Simulation summary

* amorphous oxide of Ga and Zn in the atomic ratio 1:5, O atom (bonded to 3 Zn at 1.90 to 1.94 Å), non-defective cell, melt-quench realization 7: r2SCAN with semicore states (remark: such values missed their lab check; a learned potential made the glass) quadrupole coupling C_Q of ¹⁷O 2.17 MHz
* In2O3 with an amorphous structure, O atom (bonded to 4 In; 3.44 Å from the defect) at interstitial H (charge -1; as H on metal; nearest metals In at 2.0 Å, In at 2.1 Å, In at 2.4 Å, In at 2.8 Å and In at 3.3 Å): r2SCAN (remark: such values missed their lab check; a learned potential made the glass; usually not the lowest form at this charge) quadrupole coupling C_Q of ¹⁷O -2.09 MHz, field-gradient asymmetry η 0.49
* amorphous In-Ga-Zn-O (In:Ga:Zn = 3:2:1), O atom (bonded to 2 In, 1 Ga and 1 Zn; 3.83 Å from the defect) at an O vacancy (charge +2; the missing O was bonded to 1 In, 1 Ga and 2 Zn; nearest metals Ga at 2.3 Å, Zn at 2.3 Å, Zn at 2.5 Å, In at 2.6 Å and Zn at 3.1 Å): LAK on r2SCAN geometries (remark: such values missed their lab check; a learned potential made the glass) quadrupole coupling C_Q of ¹⁷O 1.99 MHz
* amorphous In-Ga oxide (In:Ga = 1:2), O atom (bonded to 1 In and 3 Ga; to 1 In and 2 Ga without the defect; 3.26 Å from the defect) at interstitial H (charge +1; as a hydroxyl; nearest metals Ga at 2.3 Å, Ga at 2.7 Å, In at 2.7 Å, Ga at 2.8 Å and Ga at 2.9 Å): HSE06 on r2SCAN geometries (remark: such values missed their lab check; a learned potential made the glass; includes a lasting rearrangement of the glass) quadrupole coupling C_Q of ¹⁷O 4.21 MHz